Calculated properties

formula; case; method; remark; activation barrier with respect to the separately adsorbed reactants [eV]
reaction Ru(Me-amd)2* + O* → Ru(CH3NC(CH3)NCH2)(Me-amd)* + OH* on Ru(0001); Me-amd: N,N'-dimethylacetamidinate; r²SCAN+rVV10//rev-vdW-DF2; the same calculation in rev-vdW-DF2 missed its lab check; 1.55